Computed values

compound	case	functional	remark	¹⁷O quadrupole coupling C_Q (eQV_zz/h) [MHz]
a-InGaZnO4	O atom (bonded to 2 In and 2 Ga at 2.04 to 2.20 Å), defect-free quenched configuration #6	HSE06 on r²SCAN geometries	such values missed their lab check; a learned potential made the glass	2.77